Calculated properties

We ran r2SCAN+rVV10 on the etch step *Al + *NH2 + HCl(g) → *Al-Cl + NH3(g) (HCl turning NH2 into NH3) on NH<sub>2</sub>/NH<sub>3</sub>-terminated AlN(0001) (3:1 ratio, all topmost Al sites occupied) (lateral cell size: 1.00 nm²) (remark: one edge is a state of the slab's back; the polar slab has an unscreened field) and found that its slab valence band maximum (VBM) including surface states, relative to vacuum, before reaction is -5.24 eV and its vacuum-aligned LUMO level of the starting slab is -2.39 eV.

When the etch step (*Ge)(*GeH)2GeH + HCl(g) → (*Ge)(*GeH)GeHCl + *GeH2 (HCl breaking the Ge-Ge chain bond) on H-terminated Ge(110) (one H per surface Ge atom) (lateral cell size: 1.36 nm²) is calculated with HSE06-D3(BJ)//r2SCAN+rVV10 (remark: its k-points omit Γ, so the gap may be too wide), the calculated gap between the highest occupied and lowest unoccupied levels of the thin slab before reaction, including surface states is 2.47 eV, the slab valence band maximum (VBM) including surface states, relative to vacuum, before reaction is -5.14 eV, the vacuum-aligned LUMO level of the starting slab is -2.67 eV, the calculated HOMO–LUMO gap of the thin slab at the transition state, including surface states is 2.07 eV and the calculated bandgap of the thin slab with surface states in the adsorbed-product configuration is 2.41 eV.

When one He atom in vitreous Ta<sub>2</sub>O<sub>5</sub> (lowest-energy solute site in one amorphous cell, centred 2.41 Å from the nearest atom of the solute-free host, minimum solute–host separation r(He–O) = 2.46 Å) is calculated with PBE0-D3(BJ) on r2SCAN+rVV10 geometries (remark: not checked against measurements; a learned potential made the glass), the solution energy (relative to the free gas, negative if bound) is 0.04 eV.

When the gas-phase dissociative electron attachment e⁻ + MoCp(allyl) → MoCp + allyl⁻ is calculated with PBE0-D3(BJ)//ωB97X-D3(BJ) (remark: not checked against measurements; a ground state's spin is unsure), the thermochemical reaction threshold ΔE(0 K) is 3.21 eV.

We ran DFT (r2SCAN) on a Zn atom (bonded to 4 O; 3.86 Å from the defect) at an O vacancy holding one H (charge -1; as H on metal; the missing O was bonded to 2 Ga and 1 Zn; nearest metals Ga at 1.6 Å, Ga at 1.7 Å, Zn at 2.1 Å, Zn at 2.6 Å and Zn at 3.5 Å) in a-GaZnO (Ga:Zn = 1:2) (remark: such values missed their lab check; a learned potential made the glass; metals trap two of the electrons, and in HSE06 such forms are almost never as stable as charge +1) and found that its ⁶⁷Zn quadrupole coupling constant (C_Q) is 13.7 MHz and its electric-field-gradient (EFG) asymmetry η is 0.67.

We ran r2SCAN ΔSCF on r2SCAN+rVV10 geometries on a surface Mo atom (bonded to H and 10 Mo, and to Si of the adsorbate; 0.1 Å above the adsorbate-free surface's top heavy atom) beside reacted SiH2Cl2 (split into SiH2 (on Mo) and 2 × Cl (on Mo)) on bare Mo(110) surface (coverage 0.89 × 10¹⁴ cm⁻²) (remark: its lab check passed, but had no case like this; other products may be lower) and found that its BE(Mo 3d5/2) relative to the Fermi edge with single-line experimental calibration is 227.68 eV, its ΔE<sub>B</sub>(Mo 3d5/2) relative to the substrate line is -0.21 eV, its initial-state contribution to the Mo 3d5/2 core-level shift relative to the substrate peak is -0.15 eV and its relaxation contribution to the Mo 3d5/2 chemical shift with respect to the substrate peak is -0.06 eV.

We ran CCSD(T)//ωB97X-D3(BJ) on the gas-phase reaction TaBr<sub>5</sub> + HCl → TaBr<sub>4</sub>Cl + HBr (remark: the same calculation in ωB97M-V missed its lab check on activation energies; its basis overbinds saddles with such heavy atoms, so the barrier is probably too low) and found that its enthalpy of the singlet transition state relative to the separated reactants at 298 K is 13.8 kJ/mol.

We ran transition-state theory on r2SCAN+rVV10 on the reaction RuO4 → RuO3* + O* at a full inhibitor layer of iodoethane (bound by EtI → C2H4* + I* + ½ H2; 2.5 per nm²) on bare Ru(0001) (1.57 nm² cell, gas at 10 Pa) (remark: not checked against measurements; from a constrained structure, not a true saddle; the inhibitors move aside, over an unknown barrier; with estimated vibrations) and found that its base-10 logarithm of the per-site net rate in s⁻¹ at 150 °C, assuming no competing reactions is 4.3, its base-10 logarithm of the per-site net rate in s⁻¹ at 250 °C, assuming no competing reactions is 4.3 and its base-10 logarithm of the per-site net rate in s⁻¹ at 350 °C, assuming no competing reactions is 4.2.

We ran DFT (LDA) on Al–Ga co-doped polar o-phase Hf<sub>0.5</sub>Zr<sub>0.5</sub>O<sub>2</sub> (Pca2_1) with Al on 3.12% and Ga on 3.12% of cation sites, compensated by vacancies on 1.56% of O sites (zero external stress, random alloy modelled by one Hf<sub>15</sub>Zr<sub>15</sub>AlGaO<sub>63</sub> SQS) (remark: not checked against measurements) and found that its mean optical dielectric constant is 5.24.

When a substitutional Al impurity at the Zr site in monoclinic ZrO<sub>2</sub> (space group P2<sub>1</sub>/c) (charge 0, spin 1/2, about C1 symmetry, nucleus: Al with 6 O at 1.86 to 2.11 Å, part of the defect, 2.11 Å from the atom with the most spin) is calculated with PBEsol on HSE06 geometries (remark: a lower, rearranged state exists; the isotropic part lacks core polarization), the isotropic hyperfine parameter a for ²⁷Al is -15.8 MHz and the axial hyperfine coupling constant b of ²⁷Al with A∥ = a + 2b is 0.52 MHz.

When an isolated pair of neutral Ar and Ta atoms (lowest electronic state found, spin-unrestricted) is calculated with scalar-relativistic r2SCAN, the S² expectation value at an internuclear distance of 1.3 Å is 3.76, the S² expectation value at an internuclear distance of 1.4 Å is 3.76, the S² expectation value at an internuclear distance of 1.5 Å is 3.77, the S² expectation value at an internuclear distance of 1.6 Å is 3.77, the S² expectation value at an internuclear distance of 1.8 Å is 3.79 and the S² expectation value at an internuclear distance of 2 Å is 3.78.

We ran CCSD(T)//ωB97X-D3(BJ) on the gas-phase ion-pair formation e⁻ + AsMe2(NHMe) → AsMe(NHMe)⁺ + CH3⁻ + e⁻ (remark: not checked against measurements) and found that its thermochemical reaction threshold ΔE(0 K) is 9.08 eV.